| Crystal | Case | Functional | Remark | Result |
|---|---|---|---|---|
| interstitial H near the Al2SiO5/GaN(0001) interface | 1.8 Å into GaN, measured from its Ga-face (0001) junction with Al2SiO5 (interface 1), N coordination 1 at defect charge +1, Ga coordination 1 at defect charge -1 | HSE | one site in one model; the H stays a proton, with its electrons on the stack's own atoms; this method missed its lab check | 69Ga isotropic hyperfine interaction at the main spin-bearing atom, charge state 0 1768.2 MHz |
| Ga_i point defect near the interface of a-Al2O3 on a-InGa3Zn2O8 | host a-Al2O3, depth from interface 2: 5.2 Å, bonded neighbors: 4 O at q = +3, 1 O at q = +1 | HSE | one site in one model; this method missed its lab check | 69Ga isotropic hyperfine interaction at the main spin-bearing atom, charge state +2 5953.6 MHz |